When an O atom (bonded to 2 In and 2 Ga at 1.89 to 2.47 Å) in amorphous indium-gallium oxide (2:1 In:Ga) (melt-quench model no. 1, without defects) is calculated with LAK on r2SCAN geometries (remark: such values missed their lab check; a learned potential made the glass; the sign means little, as η is near 1), the nuclear quadrupole coupling constant C_Q of ¹⁷O is -2.19 MHz.

When an O atom (bonded to 2 Ga and 1 Zn; 3.02 Å from the defect) at an O vacancy holding two H (charge +2; as one H on metal and a hydroxyl; the missing O was bonded to 2 In and 1 Ga; nearest metals Ga at 1.7 Å, In at 2.0 Å, In at 2.4 Å, Ga at 3.3 Å and Zn at 3.8 Å) in a-InGaZnO4 (low density, 4.75 g/cc) is calculated with HSE06 on r2SCAN geometries (remark: such values missed their lab check; a learned potential made the glass), the nuclear quadrupole coupling constant C_Q of ¹⁷O is 5.85 MHz.

When an O atom (bonded to 3 In and 1 Ga; 2.96 Å from the defect) at interstitial H (charge -1; as H on metal; nearest metals Ga at 1.6 Å, Ga at 2.4 Å, Zn at 2.5 Å, Zn at 3.0 Å and In at 3.5 Å) in non-crystalline In–Ga–Zn oxide with [In]:[Ga]:[Zn] = 2:2:1 is calculated with HSE06 on r2SCAN geometries (remark: such values missed their lab check; a learned potential made the glass; usually not the lowest form at this charge; includes a lasting rearrangement of the glass), the nuclear quadrupole coupling constant C_Q of ¹⁷O is 2.35 MHz.

When an O atom (bonded to 3 In; 3.38 Å from the defect) at an O vacancy (charge 0; the missing O was bonded to 4 In; nearest metals In at 1.6 Å, In at 1.8 Å, In at 2.4 Å, In at 2.5 Å and In at 3.7 Å) in a-In2O3 is calculated with HSE06 on r2SCAN geometries (remark: such values missed their lab check; a learned potential made the glass), the nuclear quadrupole coupling constant C_Q of ¹⁷O is 5.27 MHz.

When an O atom (bonded to 1 In and 3 Zn; 3.22 Å from the defect) at an O vacancy holding two H (charge +2; as one H on metal and a hydroxyl; the missing O was bonded to 4 In; nearest metals In at 1.9 Å, In at 2.2 Å, In at 2.3 Å, In at 2.3 Å and Zn at 3.5 Å) in amorphous In-Zn oxide (In:Zn = 1:1) is calculated with HSE06 on r2SCAN geometries (remark: such values missed their lab check; a learned potential made the glass), the nuclear quadrupole coupling constant C_Q of ¹⁷O is 2.23 MHz.

We ran LAK on r2SCAN geometries on an O atom (bonded to 1 Ga and 2 Zn; 3.71 Å from the defect) at interstitial H (charge -1; as a hydroxyl; nearest metals Ga at 2.3 Å, Zn at 2.4 Å, Zn at 2.5 Å, Zn at 2.5 Å and In at 3.1 Å) in non-crystalline In–Ga–Zn oxide with [In]:[Ga]:[Zn] = 1:1:2 (remark: such values missed their lab check; a learned potential made the glass; it may ionize in a larger cell; metals trap two of the electrons, and in HSE06 such forms are almost never as stable as charge +1) and found that its nuclear quadrupole coupling constant C_Q of ¹⁷O is 4.69 MHz.

We ran LAK on r2SCAN geometries on an O atom (bonded to 3 In and 1 Ga; to 3 In without the defect; 2.67 Å from the defect) at interstitial H (charge -1; as H on metal; nearest metals In at 1.9 Å, In at 1.9 Å, In at 2.9 Å, Zn at 3.3 Å and Ga at 3.4 Å) in amorphous In-Ga-Zn oxide (In:Ga:Zn = 2:1:1) (remark: such values missed their lab check; a learned potential made the glass; usually not the lowest form at this charge) and found that its nuclear quadrupole coupling constant C_Q of ¹⁷O is 3.63 MHz.

We ran HSE06 on r2SCAN geometries on an O atom (bonded to 2 In and 2 Zn; 3.59 Å from the defect) at an O vacancy holding one H (charge -1; as H on metal; the missing O was bonded to 2 In and 2 Ga; nearest metals In at 1.5 Å, Zn at 1.7 Å, In at 2.3 Å, Ga at 2.8 Å and Ga at 3.7 Å) in non-crystalline In–Ga–Zn oxide with [In]:[Ga]:[Zn] = 4:2:3 (remark: such values missed their lab check; a learned potential made the glass; metals trap two of the electrons, and in HSE06 such forms are almost never as stable as charge +1) and found that its nuclear quadrupole coupling constant C_Q of ¹⁷O is -2.27 MHz.

We ran HSE06 on r2SCAN geometries on an O atom (bonded to 2 In, 1 Ga and 1 Zn at 1.90 to 2.33 Å) in non-crystalline In–Ga–Zn oxide with [In]:[Ga]:[Zn] = 3:1:2 (melt-quench model no. 7, without defects) (remark: such values missed their lab check; a learned potential made the glass) and found that its nuclear quadrupole coupling constant C_Q of ¹⁷O is 3.00 MHz.

We ran HSE06 on r2SCAN geometries on an O atom (bonded to 3 In; 2.93 Å from the defect) at interstitial H (charge -1; as H on metal; nearest metals In at 1.9 Å, Zn at 1.9 Å, Zn at 3.0 Å, In at 3.1 Å and In at 3.3 Å) in non-crystalline In–Ga–Zn oxide with [In]:[Ga]:[Zn] = 5:1:6 (remark: such values missed their lab check; a learned potential made the glass; usually not the lowest form at this charge) and found that its nuclear quadrupole coupling constant C_Q of ¹⁷O is 2.20 MHz.

We ran HSE06 on r2SCAN geometries on an O atom (bonded to 2 In and 2 Zn at 1.99 to 2.18 Å) (the higher in coupling of 2 such) in amorphous indium-zinc oxide (1:3 In:Zn) (melt-quench model no. 3, without defects) (remark: such values missed their lab check; a learned potential made the glass) and found that its nuclear quadrupole coupling constant C_Q of ¹⁷O is 1.54 MHz.

When an O atom (bonded to 2 In and 1 Ga at 1.91 to 2.19 Å) in amorphous indium-gallium oxide (3:1 In:Ga) (melt-quench model no. 1, without defects) is calculated with HSE06 on r2SCAN geometries (remark: such values missed their lab check; a learned potential made the glass; the sign means little, as η is near 1), the nuclear quadrupole coupling constant C_Q of ¹⁷O is -4.11 MHz.

We ran LAK on r2SCAN geometries on an O atom (bonded to 3 In and 1 Ga; 2.98 Å from the defect) at interstitial H (charge -1; as H on metal; nearest metals Ga at 1.7 Å, In at 2.0 Å, Ga at 3.3 Å, In at 3.3 Å and In at 3.4 Å) in amorphous In-Ga oxide (In:Ga = 1:1) (remark: such values missed their lab check; a learned potential made the glass; usually not the lowest form at this charge) and found that its nuclear quadrupole coupling constant C_Q of ¹⁷O is 3.51 MHz.

We ran HSE06 on r2SCAN geometries on an O atom (bonded to 1 Ga and 3 Zn; 3.27 Å from the defect) at an O vacancy (charge 0; the missing O was bonded to 4 Zn; nearest metals Zn at 1.5 Å, Zn at 1.5 Å, Zn at 1.8 Å, Ga at 2.9 Å and Zn at 3.0 Å) in amorphous gallium-zinc oxide (1:2 Ga:Zn) (remark: such values missed their lab check; a learned potential made the glass; the sign means little, as η is near 1) and found that its nuclear quadrupole coupling constant C_Q of ¹⁷O is 3.38 MHz.

When an O atom (bonded to 2 In, 1 Ga and 1 Zn at 1.91 to 2.15 Å) in amorphous In-Ga-Zn oxide (In:Ga:Zn = 4:1:1) (defect-free, quenched sample 2) is calculated with HSE06 on r2SCAN geometries (remark: such values missed their lab check; a learned potential made the glass), the nuclear quadrupole coupling constant C_Q of ¹⁷O is 3.36 MHz.

When an O atom (bonded to 3 Ga and 1 Zn at 1.86 to 2.38 Å) in non-crystalline In–Ga–Zn oxide with [In]:[Ga]:[Zn] = 1:3:2 (melt-quench model no. 3, without defects) is calculated with r²SCAN (remark: such values missed their lab check; a learned potential made the glass), the nuclear quadrupole coupling constant C_Q of ¹⁷O is 3.31 MHz and the EFG tensor asymmetry is 0.53.

We ran r²SCAN on an O atom (bonded to 2 In and 1 Ga; 2.84 Å from the defect) at an O vacancy (charge +2; the missing O was bonded to 2 In and 1 Ga; nearest metals Ga at 2.1 Å, In at 2.4 Å, In at 2.7 Å, Ga at 3.0 Å and Ga at 3.4 Å) in amorphous In-Ga oxide (In:Ga = 1:2) (remark: such values missed their lab check; a learned potential made the glass) and found that its nuclear quadrupole coupling constant C_Q of ¹⁷O is 5.39 MHz and its EFG tensor asymmetry is 0.56.

When an O atom (bonded to 1 In and 2 Zn; to 1 In and 3 Zn without the defect; 1.52 Å from the defect) at interstitial H (charge -1; as a hydroxyl; nearest metals Zn at 2.4 Å, Zn at 2.5 Å, Zn at 2.5 Å, Zn at 2.6 Å and Zn at 2.7 Å) in amorphous In-Zn oxide (In:Zn = 1:5) is calculated with r²SCAN (remark: such values missed their lab check; a learned potential made the glass; metals trap two of the electrons, and in HSE06 such forms are almost never as stable as charge +1; includes a lasting rearrangement of the glass; the sign means little, as η is near 1), the nuclear quadrupole coupling constant C_Q of ¹⁷O is -3.31 MHz and the EFG tensor asymmetry is 0.99.

We ran LAK on r2SCAN geometries on an O atom (bonded to 4 Zn; 2.95 Å from the defect) at an O vacancy holding one H (charge +1; as H on metal; the missing O was bonded to 1 Ga and 3 Zn; nearest metals Ga at 1.7 Å, Zn at 1.9 Å, Zn at 2.5 Å, Zn at 2.6 Å and Zn at 3.2 Å) in non-crystalline In–Ga–Zn oxide with [In]:[Ga]:[Zn] = 1:1:4 (remark: such values missed their lab check; a learned potential made the glass; includes a lasting rearrangement of the glass) and found that its nuclear quadrupole coupling constant C_Q of ¹⁷O is -2.31 MHz.

We ran r²SCAN on an O atom (bonded to 1 Ga and 3 Zn; 3.46 Å from the defect) at interstitial H (charge -1; as H on metal; nearest metals Zn at 1.6 Å, Zn at 2.7 Å, Zn at 2.8 Å, Zn at 3.0 Å and Zn at 3.2 Å) in amorphous Ga-Zn oxide (Ga:Zn = 1:5) (remark: such values missed their lab check; a learned potential made the glass; usually not the lowest form at this charge; includes a lasting rearrangement of the glass) and found that its nuclear quadrupole coupling constant C_Q of ¹⁷O is -3.27 MHz and its EFG tensor asymmetry is 0.54.

When an O atom (bonded to 1 In and 3 Zn; 3.87 Å from the defect) at interstitial H (charge +1; as a hydroxyl; nearest metals Zn at 2.2 Å, Zn at 2.4 Å, Zn at 2.4 Å, Ga at 2.6 Å and Zn at 2.8 Å) in non-crystalline In–Ga–Zn oxide with [In]:[Ga]:[Zn] = 1:3:6 is calculated with LAK on r2SCAN geometries (remark: such values missed their lab check; a learned potential made the glass; includes a lasting rearrangement of the glass), the nuclear quadrupole coupling constant C_Q of ¹⁷O is 2.49 MHz.

When an O atom (bonded to 2 Ga and 2 Zn; 2.63 Å from the defect) at an O vacancy (charge 0; the missing O was bonded to 3 Ga; nearest metals Ga at 1.6 Å, Ga at 1.7 Å, Ga at 2.4 Å, Ga at 2.8 Å and Zn at 3.1 Å) in amorphous gallium-zinc oxide (2:1 Ga:Zn) is calculated with LAK on r2SCAN geometries (remark: such values missed their lab check; a learned potential made the glass; includes a lasting rearrangement of the glass), the nuclear quadrupole coupling constant C_Q of ¹⁷O is 3.14 MHz.

We ran r²SCAN on an O atom (bonded to 3 In; 3.20 Å from the defect) at interstitial H (charge -1; as a hydroxyl; nearest metals Ga at 2.3 Å, In at 2.5 Å, In at 2.5 Å, In at 2.8 Å and Ga at 2.9 Å) in non-crystalline In–Ga–Zn oxide with [In]:[Ga]:[Zn] = 3:1:1 (remark: such values missed their lab check; a learned potential made the glass; it may ionize in a larger cell; metals trap two of the electrons, and in HSE06 such forms are almost never as stable as charge +1; includes a lasting rearrangement of the glass) and found that its nuclear quadrupole coupling constant C_Q of ¹⁷O is 5.38 MHz and its EFG tensor asymmetry is 0.20.

We ran LAK on r2SCAN geometries on an O atom (bonded to 3 In; 3.08 Å from the defect) at interstitial H (charge +1; as a hydroxyl; nearest metals In at 2.6 Å, Ga at 2.6 Å, In at 2.8 Å, In at 3.1 Å and In at 3.1 Å) in amorphous In-Ga-Zn oxide (In:Ga:Zn = 3:2:1) (remark: such values missed their lab check; a learned potential made the glass; includes a lasting rearrangement of the glass) and found that its nuclear quadrupole coupling constant C_Q of ¹⁷O is 2.05 MHz.